We ran DFT (r2SCAN) on interstitial O in zinc-blende GeSi in F-43m (ordered model, neutral) and found that its d$_{NN}$(O–Si) is 1.61 angstrom, its d$_{NN}$(O–Ge) is 1.80 angstrom, its distance between O and its 2nd closest neighboring Ge atom is 2.89 angstrom and its d(O–Si) for the 2nd–3rd nearest Si atoms is 3.06 angstrom. When O on C's site in 4H-SiC in P63mc (4H polytype, hexagonal (h) C site, charge +2) is calculated with DFT (r2SCAN), the distance between O and its 3 nearest Si neighbours is 2.00 angstrom, the stretching force constant between oxygen and each of its 3 nearest silicon atoms is -2.3 eV/Å², the d(O–Si) for the 4th nearest Si atom is 2.04 angstrom and the spring constant along the line from oxygen to the 4th closest silicon atom is -2.8 eV/Å².